Calculations on ZnEt2 adsorbed on bare rutile SnO2(110) (coverage 0.78 per nm², reacted: split into ZnC2H5 (on O) and C2H5 (on O), 1 Zn-C bond opened) with RPBE-D3//r2SCAN+rVV10 (remark: not checked against measurements; electrons probably enter the slab's conduction band, so it's sensitive to the cell and method; depends on the slab's thickness; other products may be lower) yield a reactive chemisorption energy, gas-phase reference (negative = exothermic) of -2.81 eV. Calculations on tetragonal (P42/nmc) Hf0.5Zr0.5O2 doped with 6.25 at.% Si (cation basis) (in-plane lattice fixed to the polar phase's (111) plane at +1% biaxial strain, most stable orientation of this phase, one Hf15Zr15Si2O64 special quasirandom structure) with r2SCAN meta-GGA (remark: the same calculation in r2SCAN+rVV10 missed its lab check; the tetragonal cell is distorted, and is tetragonal only on average) yield an average low-frequency dielectric constant at constant strain of 32.3, an out-of-plane static permittivity at fixed strain, fourfold axis about 55° from the film normal of 38.2, a smallest principal component of the clamped static dielectric tensor of 22.6, an intermediate principal value of the clamped static dielectric tensor of 33.7 and a greatest principal value of the static relative permittivity tensor at zero strain change of 40.6. Calculations on an O atom (bonded to 2 In and 1 Zn; 3.14 Å from the defect) at an O vacancy holding one H (charge +1; as H on metal; the missing O was bonded to 2 Ga and 2 Zn; nearest metals Zn at 1.6 Å, Zn at 2.2 Å, Ga at 2.3 Å, Ga at 2.6 Å and Ga at 3.5 Å) in a-InGaZnO4 model prepared by cooling at 3 K/ps with r2SCAN meta-GGA (remark: such values missed their lab check; a learned potential made the glass) yield a ¹⁷O quadrupolar coupling constant C_Q of 5.05 MHz and an EFG asymmetry parameter η of 0.41. With rev-vdW-DF2 on r2SCAN+rVV10 geometries, we obtain for the reaction In-O + HF → In-F + H-O of one molecule with one In-O bond in amorphous In2O3 (at one 2.05 Å bond picked for a low product, with the attacked In bonded to 5 O, and the leaving O to 3 In at angles of 100° and 141° to the bond) (remark: the same calculation in r2SCAN+rVV10 missed its lab check on reaction energies; a learned potential made the glass; other bonds change too; the search is unsure in glasses with a metal; the molecule falls apart with no barrier; the attacked bond doesn't fully break) a ΔEr with respect to the isolated gas molecule and the empty glass host (exothermic if < 0) of -1.06 eV. With r2SCAN+rVV10, we obtain for the etch step (*O)3Si(OH) + HF(g) + NH3(g) → (*O)2SiF(OH) + *OH + NH3(g) (HF breaking the Si-O back bond, with NH3 as the proton's relay) on α-cristobalite SiO2(101) with 4.9 single silanols per nm² (1.63 nm² cell) (remark: the saddle covers only a later part of the step) a Bader charge on the reacting Si atom in the transition state of 3.36 e, a Bader charge on the reacting O atom in the transition state of -1.52 e, a Bader charge on the reacting F atom in the transition state of -0.87 e and a Bader charge on the reacting N atom in the transition state of -1.10 e. With PBEsol ΔSCF on HSE06 geometries, we obtain for a Hf atom (bonded to 8 O at 2.03 to 2.81 Å; 3.0 Å into the amorphous HfO2 from the interface) in a stack of HfO2 on Si(001) (remark: atoms' shifts narrowly missed their lab check; one small model of the interface; the frozen core made Hf's shifts 21% too large in test molecules) an EB − ⟨EB⟩ for Hf 4f (average taken inside the amorphous HfO2) of -0.04 eV, an initial-state Hf 4f core-level shift with respect to the average line position inside the a-HfO2 of 0.07 eV and a Hf 4f final-state shift vs. the mean BE inside the a-HfO2 layer of -0.11 eV. Calculations on gaseous SiF(NH2)2⁻ (singlet, anion of: diamidofluorosilicon) with ωB97X-D3(BJ) yield a zero-point energy of 1.448 eV, a harmonic wavenumber of the lowest-frequency vibration of 88 1/cm and a highest harmonic frequency of 3605 1/cm. Calculations on the reaction Mo((CH3)3CN)2(N(CH3)2)2* → Mo(CH3C(CH2)(CH3)N)((CH3)3CN)(N(CH3)2)2* + H* on Mo(110) precovered with 4.6 O per nm² (slab cell with a surface area of 1.75 nm²) with r2SCAN+rVV10//rev-vdW-DF2 (remark: the same calculation in rev-vdW-DF2 missed its lab check on clean surfaces' barriers) yield an activation energy from the adsorbed reactant of 1.13 eV, a TS energy vs. gas-phase reactant of -3.59 eV and a TS energy shift, covered minus clean surface, gas-referenced of 0.89 eV. Calculations on Ir(111) with adsorbed CH3O with rev-vdW-DF2 yield a minimum adsorbate–surface O–Ir distance of 2.18 Å, a d(C–H) in the adsorbate of 1.10 Å and a d(C–O) in the adsorbate of 1.44 Å. With rev-vdW-DF2//r2SCAN+rVV10, we obtain for the etch step (*Si)3Si• + ClF3(g) → (*Si)3SiF + ClF2(g) (the dangling bond taking F from ClF3) on Si(111) with a monolayer of H (one on each outermost Si atom) (A_cell = 1.15 nm²) (remark: not checked against measurements; includes a rearrangement after desorption; other bonds change too) a desorption energy E_des of the volatile product of -0.55 eV. With r2SCAN+rVV10, we obtain for Ru(0001) with 25% of its top-layer atoms replaced by Au (remark: the slab's magnetism may be an artefact; the added element's arrangement is assumed) a d-band center of surface-layer Au relative to the Fermi level of -4.36 eV and a d-band center of surface-layer Ru relative to the Fermi level of -1.57 eV. Calculations on Ti on Si's site next to a vacancy of Si in 4H-SiC (space group P63mc) (4H polytype, charge -2, spin 1, on the hexagonal site of Si and the quasi-cubic site of Si, about Cs symmetry, nucleus: Ti with 4 C at 1.85 to 2.10 Å, part of the defect, 4.4 Å from the atom with the most spin) with DD-PBE0 on HSE06 geometries (remark: not checked against measurements) yield a nuclear quadrupole coupling constant CQ of ⁴⁷Ti of -38.3 MHz. With rev-vdW-DF2, we obtain for interstitial Cl in the subsurface of Si-terminated CoSi2(111) (Cl in its lowest-energy position at depths up to 2.58 Å, 2.0 atoms nm⁻²) (remark: metastable, as a structure with a displaced host atom lies over 1 eV lower) a vibrational wavenumber of Cl in the frozen host (lowest of its three modes) of 204 1/cm, a middle of the three vibrational frequencies of Cl (host atoms fixed) of 321 1/cm and a frozen-host frequency of the hardest of the three vibrational modes of the chlorine atom of 375 1/cm. With r2SCAN meta-GGA, we obtain for Be substituting for Al at the (110) antiphase boundary in aluminum arsenide (AlAs) (space group F-43m) (laterally displaced from the ideal structure, net charge -1 e (e > 0)) (remark: not checked against measurements) an E_seg at the site nearest the fault plane, negative for binding of 0.162 eV and a minimum segregation energy among sites near the fault, negative if attractive of -0.011 eV. Calculations on a vacancy on O's site in MgO (space group Fm-3m) (neutral, 1e20 defects/cm³) with HSE06 (partly with r2SCAN force constants) + T-matrix and Boltzmann transport (remark: the same calculation in r2SCAN missed its lab check; the change in the bonds probably reaches beyond the atoms calculated; a lower structure may have been missed; this charge state may not be the stable one) yield a phonon heat conductivity at a temperature of 200 K of 81.0 W m-1 K-1, a phonon heat conductivity at a temperature of 400 K of 37.1 W m-1 K-1 and a phonon heat conductivity at a temperature of 600 K of 23.3 W m-1 K-1. With rev-vdW-DF2, we obtain for TiF4* + AlCl3* -> AlCl3F* + TiF3* on γ-TiAl(110) with Al termination (remark: this method missed its lab check) a reaction barrier referenced to the separately adsorbed reactants of 0.86 eV.